Simulation summary

Formula & Case & Theory & Remark & Result \\
\hline
SiH2Cl2 on the (101) face of fluorinated anatase TiO2 with 5.2 terminal F and 5.2 bridging F per nm² & undissociated, 0.86 molecules/nm² & ωB97M-V//r²SCAN+rVV10 & not checked against measurements & adsorbate binding energy Eb (more negative = stronger binding) -0.36 eV \\
NiF2(ads) → NiF(ads) + F(ads) on Ni-terminated δ-Ni2Si(100) (axes b < a < c) & - & RPBE//rev-vdW-DF2 & this method puts whole depositions too far uphill; a pose with a barely broken bond is lower & reaction energy E_rxn, non-interacting separate adsorbates -0.65 eV \\
interstitial H in amorphous In-Ga-Zn oxide (In:Ga:Zn = 5:1:6) & 162-atom sample no. 7, Fermi level at the conduction band minimum, against ½H2 & HSE06 (relaxed in HSE06) & a learned potential made the glass; not checked against measurements & lowest defect formation energy over all sites, charge state +1 -1.24 eV; formation energy E_f at the most favorable site for charge -1, with the -1 state restricted to the hydride 0.75 eV \\
monoclinic HfO2 & Hf-site In, charge 0, spin 1/2, about C1 symmetry, nucleus: O with 2 Hf at 2.07 to 2.11 Å, 1 O at 2.33 Å and 1 In at 2.49 Å, with the most spin & HSE06 & a lower, rearranged state exists & ¹⁷O A-tensor eigenvalue of smallest magnitude 49.5 MHz; intermediate-magnitude principal value of the ¹⁷O hyperfine tensor 51.2 MHz; principal component of A(¹⁷O) with the largest absolute value -246 MHz; core-polarization contribution to the ¹⁷O isotropic hyperfine coupling constant 84.5 MHz \\